First-principles data

Cd3Hg3SSe2Te3 (Cm)
functional: BLYP
calculated energy of the lowest unoccupied state relative to the highest occupied state: 0.000 eV

rhombohedral Sb2Te3 (R-3m), under +2% of biaxial strain in the (0001) plane
functional: r2SCAN+rVV10
calculated energy of the lowest unoccupied state relative to the highest occupied state: 0.039 eV

As6BGa5 (P3m1), neutral interstitial lithium, 48-site supercell
functional: PBE+D3(BJ)
calculated energy of the lowest unoccupied state relative to the highest occupied state: 0.000 eV

MoSe2 (P63/mmc), Bi substituting for Mo, under -3% of biaxial strain in the (0001) plane, 1 in 8
functional: HSEsol
remark: doubtful: the moment doesn't fit the electron count, so bands are partly filled on this k-mesh
calculated energy of the lowest unoccupied state relative to the highest occupied state: 0.000 eV
total spin moment m_s of the cell: 2.5 μB
maximum site-projected spin moment: 0.231 μB

AlAs6Ga3In2 (Cm), neutral indium vacancy defect (site 2 of 2), 36-site supercell
functional: DFT-LDA
calculated energy of the lowest unoccupied state relative to the highest occupied state: 0.000 eV

As4Ga3In2Sb (R3m), cadmium-for-indium substitution (next to 4 As), Cd doping level: 16.7%
functional: r²SCAN
calculated energy of the lowest unoccupied state relative to the highest occupied state: 0.000 eV

K2O3Sn2 (I2_13), bismuth-for-tin substitution, 1-in-8 replacement
functional: GGA-PBEsol
calculated energy of the lowest unoccupied state relative to the highest occupied state: 0.000 eV

HgS3SeZn3 (P3m1)
functional: PBE+D3(BJ)
calculated energy of the lowest unoccupied state relative to the highest occupied state: 0.085 eV

HfSSe (Cm), antimony-for-selenium substitution (site 1 of 2), Sb doping level: 11.1%
functional: GGA-PBE
calculated energy of the lowest unoccupied state relative to the highest occupied state: 0.000 eV

Mo4SSe7 (P3m1), neutral molybdenum vacancy defect (site 2 of 4), 36-site supercell
functional: PBE+D2
remark: doubtful: the moment doesn't fit the electron count, so bands are partly filled on this k-mesh
calculated energy of the lowest unoccupied state relative to the highest occupied state: 0.000 eV

Ge3Sn (P1), neutral tin vacancy defect (next to 1 Ge and 3 Sn), 24-site supercell
functional: GGA-PBEsol
calculated energy of the lowest unoccupied state relative to the highest occupied state: 0.000 eV

calcite-type BInO3, nitrogen-for-oxygen substitution, N doping level: 4.17%
functional: GGA-PBEsol
calculated energy of the lowest unoccupied state relative to the highest occupied state: 1.032 eV

AlAs5GaIn3 (Cm)
functional: DFT-LDA
calculated energy of the lowest unoccupied state relative to the highest occupied state: 0.000 eV

chalcopyrite CdSnAs2 (I-42d)
functional: HSE
calculated energy of the lowest unoccupied state relative to the highest occupied state: 0.196 eV

WMoS2Te2 (P3m1), As substituting for S (next to 3 Mo), 1 in 8
functional: PBE+D3(BJ)
calculated energy of the lowest unoccupied state relative to the highest occupied state: 0.000 eV

InGa4P2As3 (R3m), Pb substituting for In, 1 in 4
functional: GGA-PBE
calculated energy of the lowest unoccupied state relative to the highest occupied state: 0.000 eV

PtSSe5Sn2 (P3m1), neutral selenium antisite on the tin site (site 1 of 2), 36-site supercell
functional: r²SCAN
calculated energy of the lowest unoccupied state relative to the highest occupied state: 0.185 eV

Pb3S4Sn (Cmmm), neutral sulfur vacancy defect (next to 4 Pb and 2 Sn), 32-site supercell
functional: optB88-vdW
calculated energy of the lowest unoccupied state relative to the highest occupied state: 0.000 eV

half-Heusler TaFeSb (F-43m), neutral Fe-on-Sb antisite, 24-atom cell
functional: GGA-PBEsol
calculated energy of the lowest unoccupied state relative to the highest occupied state: 0.000 eV

Mo2Se7TeW2 (P3m1), neutral tungsten vacancy defect (site 2 of 2), 36-site supercell
functional: DFT-LDA
calculated energy of the lowest unoccupied state relative to the highest occupied state: 0.000 eV

HfNiSi (I-4m2), neutral silicon vacancy defect, biaxially strained by -0.75% in the (001) plane (ordered-cell indices), supercell of 24 atoms
functional: GGA-PBE
calculated energy of the lowest unoccupied state relative to the highest occupied state: 0.000 eV

Ge3Si2Sn (Cm)
functional: GGA-PBEsol
calculated energy of the lowest unoccupied state relative to the highest occupied state: 0.000 eV

In4N3P (P-43m), neutral indium vacancy defect, 32-site supercell
functional: r2SCAN+D3(BJ)
calculated energy of the lowest unoccupied state relative to the highest occupied state: 0.000 eV

Ga5NP4 (R3m), neutral P vacancy (site 3 of 4), 30-atom cell
functional: HSE
calculated energy of the lowest unoccupied state relative to the highest occupied state: 0.000 eV